Relaxed structures from a DFT study of these cases:
- bulk monoclinic (P21/c) Hf0.5Zr0.5O2; ordered alloy, clamped to the polar phase's lattice in its (001) plane, twofold axis a along the polar phase's long axis
- bulk fcc Rh; stress-free
- a shorted capacitor of monoclinic (P21/c) Hf0.5Zr0.5O2 (001) between Rh(110) electrodes; 8 cation planes thick, ordered alloy, clamped to the polar phase's lattice, twofold axis a along the polar phase's long axis, fcc Rh strained to fit the film, abrupt single-domain model

They can include metastable forms, forms that only their symmetry keeps from distorting, and reference structures, such as a clean host or a free molecule. Many lattices were held, and may come from another functional. Learned potentials proposed many of the starting structures, and made any amorphous part.

A periodic stack of film and electrode (24 Hf, 96 O, 56 Rh and 24 Zr atoms), relaxed in r2SCAN+rVV10 with its third lattice vector free:
200
Lattice="5.2453 0 0 0.0046 15.1053 0 1.8691 -3.3051 31.5926" pbc="T T T"
Zr 2.778 2.241 0.039
Zr 2.875 7.258 0.07
O 1.733 8.875 0.394
O 1.631 13.862 0.441
O 1.592 3.788 0.49
O 3.937 0.668 0.935
O 3.935 10.696 0.945
O 3.948 5.639 1.009
O 1.224 1.118 1.345
O 1.204 6.138 1.39
O 1.213 11.151 1.416
O 3.563 13.025 1.923
O 3.477 2.927 2.024
O 3.525 7.968 2.018
Zr 2.371 4.641 2.337
Zr 2.378 9.674 2.32
Zr 2.397 14.701 2.295
Hf 5.011 1.807 2.705
Hf 5.021 6.816 2.736
Hf 5.034 11.862 2.712
O 0.844 3.49 3.047
O 0.863 8.516 3.028
O 0.902 13.542 3.039
O 3.912 0.244 3.654
O 3.897 5.278 3.704
O 3.91 10.325 3.674
O 1.35 0.748 3.93
O 1.341 5.779 3.968
O 1.348 10.813 3.972
O 4.378 12.616 4.637
O 4.402 2.51 4.665
O 4.4 7.557 4.676
Hf 5.453 4.249 4.942
Hf 5.46 9.289 4.933
Hf 5.465 14.33 4.917
Zr 2.829 1.395 5.327
Zr 2.834 6.43 5.349
Zr 2.838 11.469 5.337
O 1.777 3.128 5.603
O 1.774 8.163 5.608
O 1.759 13.19 5.614
O 3.971 -0.159 6.311
O 3.974 4.872 6.336
O 3.977 9.914 6.323
O 1.226 0.363 6.54
O 1.229 5.392 6.56
O 1.231 10.429 6.561
O 3.422 2.091 7.298
O 3.428 7.131 7.309
O 3.441 12.174 7.295
Zr 2.377 3.837 7.549
Zr 2.378 8.877 7.549
Zr 2.378 13.912 7.539
Hf 5.005 0.982 7.947
Hf 5.008 6.016 7.962
Hf 5.011 11.052 7.959
O 0.787 2.726 8.199
O 0.794 7.759 8.209
O 0.803 12.789 8.212
O 3.877 -0.558 8.938
O 3.875 4.478 8.947
O 3.88 9.514 8.946
O 1.323 -0.038 9.151
O 1.324 4.992 9.166
O 1.328 10.029 9.166
O 4.405 1.716 9.886
O 4.41 6.749 9.902
O 4.41 11.786 9.901
Hf 5.436 3.454 10.146
Hf 5.444 13.527 10.144
Hf 5.441 8.491 10.15
Zr 2.826 0.598 10.549
Zr 2.827 5.63 10.56
Zr 2.829 10.666 10.561
O 1.767 2.339 10.802
O 1.773 7.374 10.808
O 1.776 12.409 10.807
O 3.97 -0.959 11.549
O 3.975 4.082 11.547
O 3.976 9.114 11.554
O 1.227 -0.437 11.775
O 1.229 4.595 11.789
O 1.23 9.631 11.786
O 3.45 1.323 12.472
O 3.438 6.348 12.5
O 3.432 11.379 12.507
Zr 2.371 3.041 12.765
Zr 2.372 8.074 12.768
Zr 2.373 13.113 12.764
Hf 4.983 0.181 13.166
Hf 4.992 5.22 13.178
Hf 4.993 10.251 13.176
O 0.805 11.988 13.441
O 0.836 1.89 13.463
O 0.815 6.946 13.455
O 3.857 3.7 14.132
O 3.855 -1.344 14.153
O 3.859 8.725 14.151
O 1.291 -0.837 14.421
O 1.296 4.183 14.444
O 1.302 9.224 14.432
O 4.285 0.979 15.03
O 4.337 5.999 15.08
O 4.36 11.014 15.082
Hf 5.417 2.642 15.385
Hf 5.434 7.68 15.394
Hf 5.442 12.707 15.382
Zr 2.808 -0.191 15.783
Zr 2.832 4.835 15.8
Zr 2.827 9.867 15.783
O 1.687 6.544 16.127
O 1.724 11.58 16.08
O 1.609 1.46 16.201
O 3.966 -1.72 16.727
O 4.016 3.375 16.68
O 4.011 8.388 16.734
O 1.255 -1.259 17.113
O 1.292 3.797 17.175
O 1.282 8.872 17.169
O 3.606 0.675 17.61
O 3.518 5.635 17.721
O 3.554 10.706 17.672
Zr 2.313 2.172 18.136
Zr 2.382 7.249 18.078
Zr 2.403 12.302 18.057
Hf 4.949 -0.561 18.33
Hf 5.055 4.527 18.39
Hf 4.997 9.558 18.384
O 6.028 11.313 18.729
O 6.027 6.294 18.866
O 6.244 0.883 18.979
O 3.86 3.043 19.074
O 3.669 8.327 19.223
O 3.563 -1.683 19.304
Rh 6.19 -0.16 20.836
Rh 6.185 3.565 20.834
Rh 6.161 7.283 20.769
Rh 6.178 11.113 20.806
Rh 3.535 -0.276 20.873
Rh 3.54 3.551 20.943
Rh 3.553 7.288 20.918
Rh 3.561 11.139 20.866
Rh 4.87 -2.096 22.145
Rh 2.221 5.397 22.14
Rh 2.244 9.222 22.093
Rh 4.866 9.207 22.11
Rh 2.233 -2.097 22.158
Rh 2.243 1.661 22.179
Rh 4.875 1.681 22.155
Rh 4.867 5.417 22.158
Rh 6.179 7.327 23.432
Rh 6.173 11.11 23.423
Rh 3.556 -0.203 23.522
Rh 6.172 -0.202 23.487
Rh 3.554 3.547 23.517
Rh 3.546 7.309 23.488
Rh 3.553 11.101 23.502
Rh 6.174 3.537 23.594
Rh 2.23 -2.106 24.845
Rh 4.864 -2.096 24.842
Rh 2.24 9.209 24.811
Rh 4.864 9.213 24.824
Rh 2.243 1.659 24.912
Rh 4.864 1.661 24.914
Rh 2.245 5.429 24.874
Rh 4.867 5.429 24.872
Rh 6.183 7.344 26.138
Rh 3.555 -0.211 26.234
Rh 3.55 7.341 26.211
Rh 3.544 11.09 26.155
Rh 6.171 11.083 26.206
Rh 6.174 -0.215 26.289
Rh 3.565 3.534 26.263
Rh 6.182 3.532 26.313
Rh 2.226 -2.146 27.497
Rh 4.86 -2.133 27.507
Rh 2.242 5.463 27.567
Rh 4.886 5.488 27.576
Rh 2.228 9.224 27.57
Rh 4.855 9.246 27.562
Rh 2.242 1.639 27.71
Rh 4.869 1.637 27.676
Rh 3.588 3.61 28.797
Rh 3.561 7.336 28.789
Rh 3.512 -0.39 28.902
Rh 6.154 -0.316 28.903
Rh 6.156 7.337 28.863
Rh 6.155 11.101 28.861
Rh 3.565 11.195 28.852
Rh 6.228 3.626 29.011
O 3.433 -2.119 30.308
O 3.597 2.726 30.555
O 3.246 8.094 30.587
O 6.126 10.241 30.781
O 6.384 4.813 30.858
O 6.239 -0.018 30.96
Hf 2.072 1.686 31.319
Hf 2.041 6.637 31.321
Hf 2.122 11.77 31.324
Zr 4.743 8.995 31.576
